interfacial S in the Ru(0001)/N-TiN(111) coincidence interface (N-terminated TiN), one solute per 1.01 nm² of interface, lattice-matched at 16:13 surface cells with a 13.9° twist, mismatch strain of 0.3% and 0.3% taken up by TiN / r2SCAN (remark: not checked against measurements; an idealized interface, with no sites tried inside the TiN) / free-surface segregation energy of a solute from a substitutional site in bulk Ru to the Ru fracture surface (negative if bound): -4.74 eV
S impurity at the (11-22) symmetric tilt boundary with [1-100] tilt axis in hexagonal close-packed Ru, one impurity atom per 0.95 nm² / r2SCAN (remark: not checked against measurements; the host has moments that may be an artifact) / surface binding energy of the solute relative to a substitutional site in bulk Ru, negative for binding, at the most stable site on either fracture surface: -4.95 eV